L12 Pt3Lu (space group Pm-3m), cell and coordinates from the r²SCAN meta-GGA
functional: LAK + Boltzmann transport with a constant mean free path
remark: the same calculation in r2SCAN missed its lab check
ordinary R_H at 295 K (low-field limit, negative if electron-like): 3.29 ×10⁻¹⁰ m³/C

Ti2PbC (space group P63/mmc), r2SCAN structure
functional: PBEsol + Boltzmann transport with a constant relaxation time
remark: the same calculation in r2SCAN missed its lab check on Hall coefficients for a constant mean free path; so anisotropic that a polycrystal's value can lie far from the mean
normal Hall coefficient at 295 K (low field along a, negative for n-type conduction): -5.49 ×10⁻¹⁰ m³/C
ordinary Hall coefficient R_0 in the low-field limit (T = 295 K, H ∥ c, negative for electrons): -2.31 ×10⁻¹⁰ m³/C
orientation-averaged normal Hall coefficient at 295 K (low field, negative for n-type conduction): -4.43 ×10⁻¹⁰ m³/C

ZnLi2Si (space group P6_3/mmc), cell and coordinates from the r²SCAN meta-GGA
functional: r²SCAN + Boltzmann transport with a constant mean free path
remark: this method missed its lab check; the bands' parts of the mean Hall coefficient nearly cancel, so unequal scattering could change even its sign; so anisotropic that a polycrystal's value can lie far from the mean
normal Hall coefficient at 295 K (low field along a, negative for n-type conduction): -20.8 ×10⁻¹⁰ m³/C
ordinary Hall coefficient R_0 in the low-field limit (T = 295 K, H ∥ c, negative for electrons): 21.8 ×10⁻¹⁰ m³/C
orientation-averaged normal Hall coefficient at 295 K (low field, negative for n-type conduction): -6.58 ×10⁻¹⁰ m³/C

CsCl-type TlCa (space group Pm-3m), cell and coordinates from the r²SCAN meta-GGA
functional: PBEsol + Boltzmann transport with a constant relaxation time
remark: the same calculation in r2SCAN missed its lab check on Hall coefficients for a constant mean free path
ordinary R_H at 295 K (low-field limit, negative if electron-like): 0.454 ×10⁻¹⁰ m³/C

LiZnGe (space group P-6m2), r2SCAN structure
functional: r²SCAN+SOC + Boltzmann transport with a constant relaxation time
remark: the same calculation in r2SCAN missed its lab check on Hall coefficients for a constant mean free path; so anisotropic that a polycrystal's value can lie far from the mean
normal Hall coefficient at 295 K (low field along a, negative for n-type conduction): 6.84 ×10⁻¹⁰ m³/C
ordinary Hall coefficient R_0 in the low-field limit (T = 295 K, H ∥ c, negative for electrons): 4.21 ×10⁻¹⁰ m³/C
orientation-averaged normal Hall coefficient at 295 K (low field, negative for n-type conduction): 5.96 ×10⁻¹⁰ m³/C

Ga2Ir (space group Cmcm), r2SCAN-optimized geometry with lattice parameters a < c < b
functional: PBEsol + Boltzmann transport with a constant relaxation time
remark: the same calculation in r2SCAN missed its lab check on Hall coefficients for a constant mean free path; the mean Hall coefficient's sign depends on the scattering that is assumed; so anisotropic that a polycrystal's value can lie far from the mean
normal Hall coefficient at 295 K (low field along a, negative for n-type conduction): -6.21 ×10⁻¹⁰ m³/C
ordinary Hall coefficient R_0 at 295 K in a weak field parallel to b (negative for electron-like carriers): 3.02 ×10⁻¹⁰ m³/C
ordinary Hall coefficient R_0 in the low-field limit (T = 295 K, H ∥ c, negative for electrons): 2.76 ×10⁻¹⁰ m³/C
orientation-averaged normal Hall coefficient at 295 K (low field, negative for n-type conduction): -0.143 ×10⁻¹⁰ m³/C

Ni2TaTeSe (space group Pnma), relaxed using the r2SCAN functional, b the shortest axis and c the longest
functional: r²SCAN+SOC + Boltzmann transport with a constant relaxation time
remark: the same calculation in r2SCAN missed its lab check on Hall coefficients for a constant mean free path; without dispersion, so weakly bound layers or chains may lie too far apart; a component's sign depends on the scattering that is assumed; so anisotropic that a polycrystal's value can lie far from the mean; numerically unsure, as it hardly conducts in one direction
normal Hall coefficient at 295 K (low field along a, negative for n-type conduction): -5.88 ×10⁻¹⁰ m³/C
ordinary Hall coefficient R_0 at 295 K in a weak field parallel to b (negative for electron-like carriers): -1.99 ×10⁻¹⁰ m³/C
ordinary Hall coefficient R_0 in the low-field limit (T = 295 K, H ∥ c, negative for electrons): 6.40 ×10⁻¹⁰ m³/C
orientation-averaged normal Hall coefficient at 295 K (low field, negative for n-type conduction): -0.488 ×10⁻¹⁰ m³/C

Lu7Te (space group Cmcm), crystal structure from r²SCAN, cell edges a, b, c in order of increasing length
functional: r²SCAN+SOC + Boltzmann transport with a constant relaxation time
remark: the same calculation in r2SCAN missed its lab check on Hall coefficients for a constant mean free path; a lower, magnetic state may exist; so anisotropic that a polycrystal's value can lie far from the mean
normal Hall coefficient at 295 K (low field along a, negative for n-type conduction): -24.1 ×10⁻¹⁰ m³/C
ordinary Hall coefficient R_0 at 295 K in a weak field parallel to b (negative for electron-like carriers): 0.705 ×10⁻¹⁰ m³/C
ordinary Hall coefficient R_0 in the low-field limit (T = 295 K, H ∥ c, negative for electrons): -4.74 ×10⁻¹⁰ m³/C
orientation-averaged normal Hall coefficient at 295 K (low field, negative for n-type conduction): -9.38 ×10⁻¹⁰ m³/C

cubic BiAuCa, cell and coordinates from the r²SCAN meta-GGA
functional: LAK + Boltzmann transport with a constant mean free path
remark: the same calculation in r2SCAN missed its lab check; without dispersion, so weakly bound layers or chains may lie too far apart
ordinary R_H at 295 K (low-field limit, negative if electron-like): -126 ×10⁻¹⁰ m³/C

InTi2N (space group P6_3/mmc), cell and coordinates from the r²SCAN meta-GGA
functional: r²SCAN + Boltzmann transport with a constant relaxation time
remark: this method missed its lab check on Hall coefficients for a constant mean free path
normal Hall coefficient at 295 K (low field along a, negative for n-type conduction): -8.81 ×10⁻¹⁰ m³/C
ordinary Hall coefficient R_0 in the low-field limit (T = 295 K, H ∥ c, negative for electrons): -7.83 ×10⁻¹⁰ m³/C
orientation-averaged normal Hall coefficient at 295 K (low field, negative for n-type conduction): -8.49 ×10⁻¹⁰ m³/C

Rh5Ti3 (space group Pbam), r2SCAN-optimized geometry with lattice parameters c < a < b
functional: LAK + Boltzmann transport with a constant mean free path
remark: the same calculation in r2SCAN missed its lab check
normal Hall coefficient at 295 K (low field along a, negative for n-type conduction): 3.97 ×10⁻¹⁰ m³/C
ordinary Hall coefficient R_0 at 295 K in a weak field parallel to b (negative for electron-like carriers): 1.61 ×10⁻¹⁰ m³/C
ordinary Hall coefficient R_0 in the low-field limit (T = 295 K, H ∥ c, negative for electrons): 5.69 ×10⁻¹⁰ m³/C
orientation-averaged normal Hall coefficient at 295 K (low field, negative for n-type conduction): 3.75 ×10⁻¹⁰ m³/C

Cu8Rb3Se6 (space group C2/m), relaxed using the r2SCAN functional, b the shortest axis and a the longest
functional: r²SCAN+SOC + Boltzmann transport with a constant mean free path
remark: the same calculation in r2SCAN missed its lab check; so anisotropic that a polycrystal's value can lie far from the mean; numerically unsure, as it hardly conducts in one direction
orientation-averaged normal Hall coefficient at 295 K (low field, negative for n-type conduction): 8.76 ×10⁻¹⁰ m³/C

Hg2AsF6 (space group C2/m), r2SCAN structure, axes a < c < b
functional: HSE06 + Boltzmann transport with a constant relaxation time
remark: the same calculation in r2SCAN missed its lab check on Hall coefficients for a constant mean free path; without dispersion, so weakly bound layers or chains may lie too far apart; so anisotropic that a polycrystal's value can lie far from the mean; numerically unsure, as it hardly conducts in one direction
orientation-averaged normal Hall coefficient at 295 K (low field, negative for n-type conduction): 8.13 ×10⁻¹⁰ m³/C

gamma-titanium monohydride (space group P4_2/mmc), cell and coordinates from the r²SCAN meta-GGA
functional: LAK + Boltzmann transport with a constant relaxation time
remark: the same calculation in r2SCAN missed its lab check on Hall coefficients for a constant mean free path; the lattice has imaginary phonons at 295 K in one or more functionals; a component's sign depends on the scattering that is assumed; so anisotropic that a polycrystal's value can lie far from the mean
normal Hall coefficient at 295 K (low field along a, negative for n-type conduction): 0.362 ×10⁻¹⁰ m³/C
ordinary Hall coefficient R_0 in the low-field limit (T = 295 K, H ∥ c, negative for electrons): 2.73 ×10⁻¹⁰ m³/C
orientation-averaged normal Hall coefficient at 295 K (low field, negative for n-type conduction): 1.15 ×10⁻¹⁰ m³/C

Ni2VGa (space group Fm-3m), r2SCAN structure
functional: r²SCAN + Boltzmann transport with a constant relaxation time
remark: this method missed its lab check on Hall coefficients for a constant mean free path; the lattice has imaginary phonons at 295 K in one or more functionals
ordinary R_H at 295 K (low-field limit, negative if electron-like): 1.36 ×10⁻¹⁰ m³/C

Pt5Ti3 (space group Ibam), r2SCAN-optimized geometry with lattice parameters a < c < b
functional: HSE06 + Boltzmann transport with a constant relaxation time
remark: the same calculation in r2SCAN missed its lab check on Hall coefficients for a constant mean free path
normal Hall coefficient at 295 K (low field along a, negative for n-type conduction): 1.65 ×10⁻¹⁰ m³/C
ordinary Hall coefficient R_0 at 295 K in a weak field parallel to b (negative for electron-like carriers): 1.72 ×10⁻¹⁰ m³/C
ordinary Hall coefficient R_0 in the low-field limit (T = 295 K, H ∥ c, negative for electrons): 5.49 ×10⁻¹⁰ m³/C
orientation-averaged normal Hall coefficient at 295 K (low field, negative for n-type conduction): 2.95 ×10⁻¹⁰ m³/C